Computed values

A Fe_Y center in La3YO6 (R-3) was studied in r²SCAN, against HSE06's band edges, where its donor CTL below the CB minimum equals 3.76 eV, its acceptor level above the VBM equals 3.59 eV and its deepest defect level measured from the nearest band edge equals 1.79 eV. A Li_i center in AlTaO4 (C2/m) was studied in r²SCAN, against HSE06's band edges, where its donor CTL below the CB minimum equals 0.75 eV and its deepest defect level measured from the nearest band edge equals 0.75 eV. Li on Hg's site in HgCd3S4 (P-43m) was studied in r²SCAN+rVV10, against HSE06's band edges, where its donor CTL below the CB minimum equals 1.58 eV, its acceptor level above the VBM equals 0.09 eV and its deepest defect level measured from the nearest band edge equals 0.09 eV. A Cl_i center in CuZn2AlSe4 (I-42m) was studied in r²SCAN, against HSE06's band edges, where its donor CTL below the CB minimum equals 1.61 eV, its acceptor level above the VBM equals 1.02 eV and its deepest defect level measured from the nearest band edge equals 1.02 eV. A Cr_Sn center in Ca2SnO4 (Pbam) was studied in r²SCAN, against HSE06's band edges, where its donor CTL below the CB minimum equals 2.80 eV, its acceptor level above the VBM equals 2.75 eV and its deepest defect level measured from the nearest band edge equals 1.74 eV. Interstitial S in BiNbO4 (Pnna) was studied in r²SCAN, against HSE06's band edges, where its donor CTL below the CB minimum equals 1.86 eV, its acceptor level above the VBM equals 2.58 eV and its deepest defect level measured from the nearest band edge equals 1.86 eV. A Se_i center in Bi7Ta3O18 (P1) was studied in r²SCAN, against HSE06's band edges, where its donor CTL below the CB minimum equals 1.98 eV, its acceptor level above the VBM equals 1.90 eV and its deepest defect level measured from the nearest band edge equals 1.76 eV. Within a hydrogen-like model (on r²SCAN+rVV10's band mass), a Zn_i center in In4Te3 (Pnnm) (remark: a hydrogen-like estimate) is found to have a donor CTL below the CB minimum of 0.00 eV and a deepest defect level measured from the nearest band edge of 0.01 eV. Within r²SCAN, against HSE06's band edges, interstitial Na in Ti3W2O12 (Pbcn) is found to have a donor CTL below the CB minimum of 0.20 eV and a deepest defect level measured from the nearest band edge of 0.20 eV. Within r²SCAN, against HSE06's band edges, a Pd_i center in Al2SbP (I-42d) is found to have a donor CTL below the CB minimum of 1.54 eV and a deepest defect level measured from the nearest band edge of 0.27 eV. A Ni_i center in Sr2Al2O5 (Ima2) was studied in r²SCAN, against HSE06's band edges, where its donor CTL below the CB minimum equals 1.78 eV and its deepest defect level measured from the nearest band edge equals 1.80 eV. Within a hydrogen-like model (on r²SCAN+rVV10's band mass), interstitial Ag in HgCd2Te3 (Cc) (remark: a hydrogen-like estimate) is found to have a donor CTL below the CB minimum of 0.01 eV and a deepest defect level measured from the nearest band edge of 0.01 eV.